Calculations on an N atom (bonded to 2 C, and to Al of the surface) of intact adsorbed pyridine on pristine (0001) facet of α-phase Al2O3 (coverage 0.73 per nm²) with r2SCAN on r2SCAN+rVV10 geometries yield a ground-state Bader charge of N of -1.47 e. With r2SCAN on r2SCAN+rVV10 geometries, we obtain for a surface N atom (bonded to H and Si, and to Hf of the adsorbate; accepting an H bond from N; level with the adsorbate-free surface's top heavy atom) beside the adsorbed product of the step N-H* + Hf(NEtMe)4 → N-Hf(NEtMe)3* + HNEtMe on (101) surface of α-cristobalite SiO2 with NH2 at a coverage of 4.9 nm⁻² (coverage 0.61 per nm²) (remark: one of several forms of this termination; the surface is metastable, as it has a lower form; the product may have lower forms) a ground-state Bader charge of N of -1.80 e and a Bader charge of N with the core hole (hole charge included) of -1.44 e. With r2SCAN on r2SCAN+rVV10 geometries, we obtain for an N atom (bonded to O, and to Ti of the surface) of intact adsorbed NO on bare TiN(100) (coverage 0.86 per nm²) a ground-state Bader charge of N of -0.42 e, a Bader charge of N with the core hole (hole charge included) of -0.59 e and an adsorbate's uptake of Bader electrons in response to core ionisation (overstates the charge transfer) of 0.96. Calculations on the P–vacancy complex (P_Si–V_N) in beta-silicon nitride (charge +2, on the N site with 3 Si at 1.73 to 1.74 Å) with r²SCAN (remark: the vacancy's electrons may be shared out unevenly) yield a Bader charge of one N atom 2.1 Å from the defect center of -2.22 e, an average partial charge from Bader analysis of 2 nitrogen atoms 2.2 Å away from the defect center of -2.20 e, a Bader charge of one Si atom 2.2 Å from the defect center of 2.69 e, an average partial charge from Bader analysis of 2 nitrogen atoms 2.9 Å away from the defect center of -2.29 e, a Bader charge of one N atom 3.0 Å from the defect center of -2.31 e and a Bader charge of one Si atom 3.1 Å from the defect center of 3.09 e. Calculations on the N interstitial in ruthenium (Ru) (P6_3/mmc) (96-site supercell) with r²SCAN yield a net Bader charge of nitrogen of -1.09 e, a minimum N-Ru distance of 2.01 angstrom, a coordination number of N of 6, an Ω_rel of 8.1 Å³ and a one-third of the trace of the elastic dipole tensor of 17.0 eV. With r²SCAN, we obtain for N trapped at a vacancy of Ru in ruthenium aluminide (RuAl) (Pm-3m) (N next to 2 Al and 3 Ru) a net Bader charge of nitrogen of -1.67 e and a N Bader volume of 11.2 Å³. Calculations on an N atom (bonded to 2 C and Si) of gaseous (diisopropylamino)silane (SiH3(NiPr2)) (isolated molecule) with r2SCAN on r2SCAN+rVV10 geometries yield a ground-state Bader charge of N of -1.56 e and a Bader charge of N with the core hole (hole charge included) of -1.34 e. With r2SCAN on r2SCAN+rVV10 geometries, we obtain for an N atom (in C4H13N2OTi; bonded to 2 C and Ti; one of 2 alike) of the adsorbed product of the step O-Ti(NMe2)3* + H2O → O-Ti(NMe2)2(OH)* + HNMe2 (earlier: Ti(NMe2)4 binds at O-H and loses NMe2 as HNMe2) on hydroxylated anatase TiO2(001) surface (4.7 terminal OH/nm²) (coverage 0.78 per nm²) (remark: the real surface's full reconstruction is left out; the product may have lower forms) a ground-state Bader charge of N of -1.23 e, a Bader charge of N with the core hole (hole charge included) of -1.19 e, an adsorbate's uptake of Bader electrons in response to core ionisation (overstates the charge transfer) of 0.19 and a max–min spread in initial-state N 1s chemical shifts among like atoms of 0.23 eV. Calculations on the Al–O complex (Al_Ga–O_N) in hexagonal gallium nitride (charge +1, atom: N with 1 Al at 1.87 Å and 3 Ga at 1.96 to 1.97 Å, 1.9 Å from the defect) with r²SCAN yield a ground-state Bader charge of N of -1.82 e and a Δq_Bader(N) relative to the pristine bulk of -0.21 e. Calculations on an N atom (in C6H18N3Sn; bonded to 2 C and Sn) of reacted Sn(NMe2)4 (split into C6H18N3Sn (on Co and Si) and C2H6N (on Si)) on clean Si-Co-Si trilayer-terminated CoSi2(111) (coverage 0.91 per nm²) with r2SCAN on r2SCAN+rVV10 geometries (remark: other products may be lower; the hole is probably overscreened in this small cell) yield a Bader charge of N with the core hole (hole charge included) of -1.18 e and an adsorbate's uptake of Bader electrons in response to core ionisation (overstates the charge transfer) of 0.69. Calculations on an N atom (in C8H20HfN2; bonded to 2 C and Hf) of the adsorbed product of the step O-H* + O-Hf(NEt2)3* → (O)2Hf(NEt2)2* + HNEt2 (earlier: Hf(NEt2)4 binds at O-H and loses NEt2 as HNEt2) on hydroxylated monoclinic HfO2(-111), with 2.3 terminal OH and 2.3 bridging OH per nm² (coverage 0.76 per nm²) with r2SCAN on r2SCAN+rVV10 geometries (remark: the product may have lower forms) yield a ground-state Bader charge of N of -1.29 e, a Bader charge of N with the core hole (hole charge included) of -1.19 e and an adsorbate's uptake of Bader electrons in response to core ionisation (overstates the charge transfer) of 0.21. Calculations on a surface N atom (bonded to H and 3 Al; 1.6 Å below the surface's top heavy atom; one of 6 alike) of AlN(10-10), with one F on each top Al and one H on each top N with r2SCAN on r2SCAN+rVV10 geometries yield a ground-state Bader charge of N of -2.07 e and a Bader charge of N with the core hole (hole charge included) of -1.62 e. With r2SCAN on r2SCAN+rVV10 geometries, we obtain for an N atom (in C4H13N2Si; bonded to 2 C and Si; one of 2 alike) of the adsorbed product of the step Si-H* + SiH(NMe2)3 → Si-SiH(NMe2)2* + HNMe2 on Si(100)-(2×1), with one H on each dimer atom (coverage 0.85 per nm²) (remark: the product may have lower forms) a ground-state Bader charge of N of -1.56 e, a Bader charge of N with the core hole (hole charge included) of -1.35 e and an adsorbate's uptake of Bader electrons in response to core ionisation (overstates the charge transfer) of 0.52. With r2SCAN on r2SCAN+rVV10 geometries, we obtain for an N atom (in C4H13NSi2; bonded to H and 2 Si, and to Rh of the surface) of reacted SiMe3(NHSiMe3) (split into C4H13NSi2 (on Rh) and 2 × CH3 (on Rh)) on clean Rh(111) (coverage 1.01 per nm²) (remark: other products may be lower) a ground-state Bader charge of N of -1.83 e, a Bader charge of N with the core hole (hole charge included) of -1.56 e and an adsorbate's uptake of Bader electrons in response to core ionisation (overstates the charge transfer) of 0.73. Calculations on an N atom (in C6H19N3Si; bonded to H, 2 C and Si) of reacted SiH(NMe2)3 (rearranged) on (2×2) phase of fcc-site O on Ir(111) at 1/4 ML coverage (coverage 0.98 per nm²) with r2SCAN on r2SCAN+rVV10 geometries (remark: other products may be lower; the hole is probably overscreened in this small cell) yield a Bader charge of N with the core hole (hole charge included) of -1.31 e and an adsorbate's uptake of Bader electrons in response to core ionisation (overstates the charge transfer) of 0.49. With r2SCAN on r2SCAN+rVV10 geometries, we obtain for an N atom (in C2H6N; bonded to 2 C, and to Si of the surface) of reacted Sn(NMe2)4 (split into C2H6NSn (on Si and Ti), 2 × C2H6N (on Ti) and C2H6N (on Si)) on TiSi2(001) (Strukturbericht C54, clean surface) (coverage 0.64 per nm²) (remark: the thin slab distorts; the surface is metastable, as it has a lower form; other products may be lower) a ground-state Bader charge of N of -1.56 e, a Bader charge of N with the core hole (hole charge included) of -1.35 e and an adsorbate's uptake of Bader electrons in response to core ionisation (overstates the charge transfer) of 0.48. With r2SCAN on r2SCAN+rVV10 geometries, we obtain for an N atom (bonded to 2 C and Si, and to Mg of the surface) of intact adsorbed SiMe3(NMe2) on clean (100)-oriented MgO surface (coverage 0.71 per nm²) a ground-state Bader charge of N of -1.50 e, a Bader charge of N with the core hole (hole charge included) of -1.32 e and an adsorbate's uptake of Bader electrons in response to core ionisation (overstates the charge transfer) of 0.10. Calculations on an N atom (in NH2; bonded to 2 H, and to 2 Mo of the surface) of the adsorbed product of the step NH3 → NH2* + H* (NH3 dissociates at a bond to H) on clean Mo(110) (coverage 0.89 per nm²) with r2SCAN on r2SCAN+rVV10 geometries (remark: the product may have lower forms) yield a ground-state Bader charge of N of -1.33 e, a Bader charge of N with the core hole (hole charge included) of -1.35 e and an adsorbate's uptake of Bader electrons in response to core ionisation (overstates the charge transfer) of 0.51. With r2SCAN on r2SCAN+rVV10 geometries, we obtain for an N atom (in C6H18N3Zr; bonded to 2 C and Zr, and to Zr of the surface; N-C 1.46 to 1.47 Å, N-Zr 2.24 Å, N-surface Zr 2.32 Å) of reacted Zr(NMe2)4 (split into C6H18N3Zr (on O and Zr) and C2H6N (on Zr)) on bare monoclinic-phase ZrO2 (-111) substrate (coverage 0.75 per nm²) (remark: other products may be lower) a ground-state Bader charge of N of -1.29 e, a Bader charge of N with the core hole (hole charge included) of -1.22 e and an adsorbate's uptake of Bader electrons in response to core ionisation (overstates the charge transfer) of 0.25. Calculations on interstitial N diffusion in titanium monosilicide (TiSi) (Pnma) (at the highest saddle for diffusion along [010], N next to 1 Si and 2 Ti) with r²SCAN yield a net Bader charge of nitrogen of -1.89 e and a N Bader volume of 11.8 Å³.